- (31$\bar{4}$0)-plane 180° domain wall of wz-AlN, an IDB* with a kink every 3½ cells, whose step moves those kinks: r2SCAN+rVV10 (remark: this method missed its lab check) expansion normal to the domain wall 3 pm
- the 180° domain wall on (11-20) in wurtzite LiI, the armchair inversion boundary, at +3% biaxial strain across the polar axis: r2SCAN+rVV10 (remark: this method missed its lab check) expansion normal to the domain wall 7 pm
- (21$\bar{3}$0)-plane 180° domain wall of wz-ZnSe, an IDB* with a kink every 2½ cells, whose step moves those kinks, at +3% biaxial strain across the polar axis: r2SCAN+rVV10 (remark: this method missed its lab check) expansion normal to the domain wall 10 pm
- the 180° domain wall on (21-30) in wurtzite GaN, an IDB* with a kink every 2½ cells, whose step moves those kinks, at +2% biaxial strain across the polar axis: r2SCAN+rVV10 (remark: this method missed its lab check) expansion normal to the domain wall 6 pm
- (31$\bar{4}$0)-plane 180° domain wall of wz-MgS, an IDB* with a kink every 3½ cells, whose step moves those kinks, at -3% biaxial strain across the polar axis: r2SCAN+rVV10 (remark: this method missed its lab check) expansion normal to the domain wall 9 pm
- the 180° domain wall on (11-20) in wurtzite CdSe, the armchair inversion boundary: r2SCAN+rVV10 (remark: this method missed its lab check) expansion normal to the domain wall 13 pm
- (31$\bar{4}$0)-plane 180° domain wall of wz-GaP, an IDB* with a kink every 3½ cells, whose step moves those kinks, at -3% biaxial strain across the polar axis: r2SCAN+rVV10 (remark: this method missed its lab check) expansion normal to the domain wall 7 pm
- (10$\bar{1}$0)-plane 180° domain wall of wz-ZnS, the zigzag inversion boundary IDB*, at -4% biaxial strain across the polar axis: r2SCAN+rVV10 (remark: this method missed its lab check) expansion normal to the domain wall 7 pm
- (31$\bar{4}$0)-plane 180° domain wall of wz-MgTe, an IDB* with a kink every 3½ cells, whose step moves those kinks: r2SCAN+rVV10 (remark: this method missed its lab check) expansion normal to the domain wall 9 pm
- the 180° domain wall on (21-30) in wurtzite ZnO, an IDB* with a kink every 2½ cells, whose step moves those kinks: r2SCAN+rVV10 (remark: this method missed its lab check) expansion normal to the domain wall 8 pm
- (11$\bar{2}$0)-plane 180° domain wall of wz-BN, the armchair inversion boundary, at -4% biaxial strain across the polar axis: r2SCAN+rVV10 (remark: this method missed its lab check) expansion normal to the domain wall 2 pm
- the 180° domain wall on (21-30) in wurtzite InN, an IDB* with a kink every 2½ cells, whose step moves those kinks, at +2% biaxial strain across the polar axis: r2SCAN+rVV10 (remark: this method missed its lab check; one structure has almost no gap) expansion normal to the domain wall 7 pm